Task: estimate the r2SCAN ΔSCF on r2SCAN+rVV10 geometries result for a C atom (bonded to H and 2 C) of intact adsorbed acetylacetone (enol) on Mo(110) surface with a 1/2 ML (2×1) oxygen overlayer in threefold sites (surface concentration Γ = 0.89 nm⁻²) (remark: its lab check passed, but had no case like this; at best metastable, as a reacted form is lower).
Answer: C 1s XPS peak position on a Fermi-referenced binding-energy scale calibrated with one measured line 284.34 eV

Task: estimate the PBEsol ΔSCF on r2SCAN+rVV10 geometries result for a C atom (in C7H10Pt; bonded to H and 2 C; one of 2 alike) of reacted Pt(MeCp)Me3 (split into C7H10Pt (on Co) and 2 × CH3 (on Co)) on bare Co(0001) (coverage 1.19 per nm²) (remark: its lab check passed, but had no case like this; other products may be lower).
Answer: C 1s XPS peak position on a Fermi-referenced binding-energy scale calibrated with one measured line 283.78 eV

Task: estimate the HSE06 ΔSCF on r2SCAN+rVV10 geometries result for a C atom (in C2H5S; bonded to 2 H, C and S) of reacted EtSH (split into C2H5S (on La) and H (on O)) on hydroxylated h-La2O3(0001) with 10.0 OH nm⁻² (surface concentration Γ = 0.83 nm⁻²) (remark: its lab check passed, but had no case like this; one of several forms of this termination; the surface is metastable, as it has a lower form; other products may be lower; a little less sure, as it converged slowly).
Answer: C 1s BE (vs. E_vac of the adsorbate-free surface, one-point calibration to experiment) 289.09 eV

Q: What does PBEsol ΔSCF on r2SCAN+rVV10 geometries give for a C atom (bonded to 3 H and N; one of 8 alike) of intact adsorbed Zr(NMe2)4 on bare NiAl (110) substrate (surface concentration Γ = 1.08 nm⁻²) (remark: its lab check passed, but had no case like this)?
A: The C 1s XPS peak position on a Fermi-referenced binding-energy scale calibrated with one measured line is 285.30 eV.

Task: estimate the HSE06 ΔSCF on r2SCAN+rVV10 geometries result for a C atom (bonded to H and 2 C; the 2nd highest in binding energy of 3 such; one of 2 alike) of gaseous phenol (free molecule).
Answer: C 1s binding energy (referenced to the vacuum level, calibrated to one measured line) 290.17 eV and ΔBE(C 1s) vs. gas-phase CH4 (reference C bonded to 4 H) -0.67 eV

Q: What does RPBE ΔSCF on r2SCAN+rVV10 geometries give for a C atom (bonded to 3 H and C, and to W of the surface; one of 2 alike) of intact adsorbed acetylacetone (enol) on bare W(110) (coverage 0.88 per nm²) (remark: its lab check passed, but had no case like this)?
A: The C 1s XPS peak position on a Fermi-referenced binding-energy scale calibrated with one measured line is 284.97 eV.

Task: estimate the r2SCAN ΔSCF on r2SCAN+rVV10 geometries result for a C atom (bonded to 3 H and C; the higher in binding energy of 2 such) of intact adsorbed iPrOH on a-HfO2 functionalized with OH at 6.7 groups/nm² (surface concentration Γ = 0.84 nm⁻²) (remark: its lab check passed, but had no case like this; one small patch, and a learned potential made the glass).
Answer: C 1s BE (vs. E_vac of the adsorbate-free surface, one-point calibration to experiment) 289.88 eV

Task: estimate the HSE06 ΔSCF on r2SCAN+rVV10 geometries result for a C atom (in C5H8O2; bonded to H and 2 C) of reacted acetylacetone (enol) (turned into C6H11O2 (with CH3 from the slab, on Si)) on α-cristobalite SiO2(101) with 4.9 Si-CH3 per nm² (coverage 0.61 per nm²) (remark: its lab check passed, but had no case like this; other products may be lower).
Answer: C 1s BE (vs. E_vac of the adsorbate-free surface, one-point calibration to experiment) 288.77 eV

Q: What does HSE06 ΔSCF on r2SCAN+rVV10 geometries give for a C atom (in CH4O2S, which has no bond to the surface; bonded to 3 H and S) of reacted MeSO3H (split into CH4O2S (with no bond to the surface) and O (on Si)) on Si(100)-(2×1) with one OH and one H coadsorbed on each dimer in a non-alternating arrangement along the row (surface concentration Γ = 0.85 nm⁻²) (remark: its lab check passed, but had no case like this; other products may be lower)?
A: The C 1s BE (vs. E_vac of the adsorbate-free surface, one-point calibration to experiment) is 289.70 eV.

Task: estimate the PBEsol ΔSCF on r2SCAN+rVV10 geometries result for a C atom (in C4H10AlO; bonded to 3 H and Al) of the adsorbed product of the step N-H* + AlMe2(OiPr) → N-AlMe(OiPr)* + CH4 on AlN(10-10) slab with each top Al terminated by a single NH2 and each top N by a single H (surface concentration Γ = 1.08 nm⁻²) (remark: its lab check passed, but had no case like this; the product may have lower forms).
Answer: C 1s BE (vs. E_vac of the adsorbate-free surface, one-point calibration to experiment) 287.88 eV

Q: What does PBEsol ΔSCF on r2SCAN+rVV10 geometries give for a C atom (bonded to 2 H and 2 C; one of 2 alike) of intact adsorbed BuNH2 on pristine ruthenium (0001) substrate (surface concentration Γ = 0.99 nm⁻²) (remark: its lab check passed, but had no case like this)?
A: The C 1s XPS peak position on a Fermi-referenced binding-energy scale calibrated with one measured line is 284.72 eV.

Q: What does HSE06 ΔSCF on r2SCAN+rVV10 geometries give for a C atom (in CHF2; bonded to H and 2 F, and to Si of the surface) of reacted CF2 (turned into CHF2 (with H from the slab, on Si)) on 4H-SiC(0001), with one H on each top Si atom (coverage 1.02 per nm²) (remark: other products may be lower)?
A: The C 1s BE (vs. E_vac of the adsorbate-free surface, one-point calibration to experiment) is 293.53 eV and the ΔEB(C 1s) relative to the substrate line is 5.50 eV.

Q: What does RPBE ΔSCF on r2SCAN+rVV10 geometries give for a C atom (bonded to 2 C; one of 2 alike) of gaseous 3-hexyne (free molecule)?
A: The C 1s binding energy (referenced to the vacuum level, calibrated to one measured line) is 289.70 eV and the ΔBE(C 1s) vs. gas-phase CH4 (reference C bonded to 4 H) is -1.14 eV.

Task: estimate the PBEsol ΔSCF on r2SCAN+rVV10 geometries result for a C atom (bonded to 3 H and C; C-C 1.52 Å) of intact adsorbed acetylacetone (enol) on bare (001) surface of C54-TiSi2 (surface concentration Γ = 0.64 nm⁻²) (remark: its lab check passed, but had no case like this; the thin slab distorts; the surface is metastable, as it has a lower form).
Answer: C 1s XPS peak position on a Fermi-referenced binding-energy scale calibrated with one measured line 285.19 eV

Q: What does r2SCAN ΔSCF on r2SCAN+rVV10 geometries give for a C atom (bonded to 3 H and N; C-N 1.46 Å) of intact adsorbed Hf(NMe2)4 on amorphous Si3N4 surface with 4.3 NH2 and 4.3 NH groups per nm² (surface concentration Γ = 0.86 nm⁻²) (remark: its lab check passed, but had no case like this; one small patch, and a learned potential made the glass; the surface is metastable, as it has a lower form; a bond of the surface opens)?
A: The C 1s BE (vs. E_vac of the adsorbate-free surface, one-point calibration to experiment) is 289.25 eV.

Task: estimate the PBEsol ΔSCF on r2SCAN+rVV10 geometries result for a C atom (bonded to H, 2 C and Hf; one of 10 alike) of intact adsorbed HfCp2Cl2 on a-Al2O3 functionalized with OH at 7.2 groups/nm² (surface concentration Γ = 0.90 nm⁻²) (remark: its lab check passed, but had no case like this; one small patch, and a learned potential made the glass; the surface is metastable, as it has a lower form).
Answer: C 1s BE (vs. E_vac of the adsorbate-free surface, one-point calibration to experiment) 289.73 eV

Task: estimate the RPBE ΔSCF on r2SCAN+rVV10 geometries result for a C atom (bonded to 2 C and S) of intact adsorbed PhSH on pristine copper (111) substrate (surface concentration Γ = 1.14 nm⁻²) (remark: its lab check passed, but had no case like this).
Answer: C 1s XPS peak position on a Fermi-referenced binding-energy scale calibrated with one measured line 285.16 eV

Q: What does r2SCAN ΔSCF on r2SCAN+rVV10 geometries give for a C atom (bonded to H, O and 2 C; one of 4 alike) of gaseous tetraisopropoxozirconium (Zr(OiPr)4) (free molecule) (remark: its lab check passed, but lacked some of these elements)?
A: The C 1s binding energy (referenced to the vacuum level, calibrated to one measured line) is 291.72 eV, the ΔBE(C 1s) vs. gas-phase CH4 (reference C bonded to 4 H) is 0.88 eV, the C 1s CLS in the initial-state approximation, relative to C bonded to 4 H in an isolated CH4 molecule is 1.94 eV and the C 1s final-state shift (screening part only) vs. C bonded to 4 H in CH4(g) is -1.06 eV.

Task: estimate the HSE06 ΔSCF on r2SCAN+rVV10 geometries result for a C atom (in CH3; bonded to 3 H, and to Ga of the surface) of reacted AlMe3 (split into C2H6Al (on O) and CH3 (on Ga)) on amorphous InGaZnO4 with 6.9 OH per nm² (coverage 0.86 per nm²) (remark: its lab check passed, but had no case like this; one small patch, and a learned potential made the glass; the surface is metastable, as it has a lower form; other products may be lower).
Answer: C 1s BE (vs. E_vac of the adsorbate-free surface, one-point calibration to experiment) 288.56 eV

Q: What does HSE06 ΔSCF on r2SCAN+rVV10 geometries give for a C atom (bonded to 2 F and 2 C; one of 4 alike) of gaseous octafluorocyclobutane (C4F8) (isolated molecule)?
A: The C 1s binding energy (referenced to the vacuum level, calibrated to one measured line) is 297.34 eV and the ΔBE(C 1s) vs. gas-phase CH4 (reference C bonded to 4 H) is 6.50 eV.

Task: estimate the HSE06 ΔSCF on r2SCAN+rVV10 geometries result for a C atom (in C6H6N; bonded to N and 2 C) of the adsorbed product of the step OH* + aniline → NHPh* + H2O on hydroxylated (0001) surface of wurtzite ZnO with 5.6 bridging OH groups per nm² (surface concentration Γ = 0.92 nm⁻²) (remark: the slab has an unscreened polarization field; the slab's own field lowers the top's lines by roughly 0.2 eV against the substrate's; the product may have lower forms).
Answer: C 1s BE (vs. E_vac of the adsorbate-free surface, one-point calibration to experiment) 288.95 eV

Task: estimate the RPBE ΔSCF on r2SCAN+rVV10 geometries result for a C atom (in C12H13Ru; bonded to 2 C and Ru, and to Ru of the surface) of reacted (benzene)(1,3-cyclohexadiene)ruthenium (split into C12H13Ru (on Al and Ru) and H (on Ru)) on bare RuAl (110) substrate (surface concentration Γ = 1.00 nm⁻²) (remark: its lab check passed, but had no case like this; other products may be lower).
Answer: C 1s XPS peak position on a Fermi-referenced binding-energy scale calibrated with one measured line 284.20 eV

Task: estimate the RPBE ΔSCF on r2SCAN+rVV10 geometries result for a C atom (in CH3AlCl; bonded to 3 H and Al) of reacted AlMe2Cl (split into CH3AlCl (on Rh) and CH3 (on Rh)) on pristine rhodium (111) substrate (surface concentration Γ = 1.01 nm⁻²) (remark: its lab check passed, but had no case like this; other products may be lower).
Answer: C 1s XPS peak position on a Fermi-referenced binding-energy scale calibrated with one measured line 283.19 eV

Task: estimate the HSE06 ΔSCF on r2SCAN+rVV10 geometries result for a C atom (bonded to 2 F, and to O and Mg of the surface) of intact adsorbed CF2 on bare MgO (100) substrate (surface concentration Γ = 0.71 nm⁻²) (remark: its lab check passed, but had no case like this; at best metastable, as a reacted form is lower).
Answer: C 1s BE (vs. E_vac of the adsorbate-free surface, one-point calibration to experiment) 293.24 eV